Computed values

r²SCAN, against HSE06's band edges predicts that a substitutional B impurity at the C site in moissanite-6H (silicon carbide) has a defect's donor level, below the conduction-band bottom of 2.55 eV and a defect's acceptor level, above the valence-band top of 1.07 eV.

r²SCAN+rVV10 predicts that rhombohedral RbInO<sub>2</sub> (rubidium indium oxide) (#166) has a bulk modulus of 103 GPa.

r²SCAN+U predicts that a (301)-oriented orthorhombic yttrium chromite surface (remark: may be polar) has a surface energy of 1.90 J/m².

r²SCAN gives rhombohedral PdRhO<sub>2</sub> (palladium rhodium oxide) (#166) a density of 8.33 g/cm³, an energy above competing phases of -19 meV/atom, a cohesive energy of 4.54 eV/atom and a states at Fermi level of 0.15 per eV per atom.

r²SCAN+D4 gives HfTa2Te6 (C2/m) a barrier to sliding of 2.56 meV/Å² and a barrier to sliding, at the harder gap if there are two of 2.56 meV/Å².

r²SCAN gives the (017) surface of orthorhombic Ca<sub>3</sub>Pd<sub>4</sub>As<sub>4</sub> (calcium palladium arsenide) (#71) a work function of 4.02 eV.

HSE06 predicts that Ba2Zr3WF20 (P1) has a theoretical band gap of 3.39 eV.

r²SCAN predicts that Zn2SiTe4 (I-4) has a net magnetic moment of 0.00 μB per atom.

r²SCAN predicts that orthorhombic intermetallic CaRhIn<sub>2</sub> (#62) has a density of 6.95 g/cm³, an energy above competing phases of -36 meV/atom, a cohesive energy of 3.71 eV/atom and a states at Fermi level of 0.35 per eV per atom.

PBEsol gives ZrNi4Sn (F-43m) a density of 9.25 g/cm³, an energy above competing phases of 24 meV/atom and a states at Fermi level of 0.98 per eV per atom.

r²SCAN predicts that orthorhombic SrMgSi (strontium magnesium silicide) (#62) has a volume of 25.3 Å³ per atom.

r²SCAN gives hexagonal LaNi<sub>3</sub>Ge<sub>2</sub> (lanthanum nickel germanide) (#194) a volume of 16.2 Å³ per atom.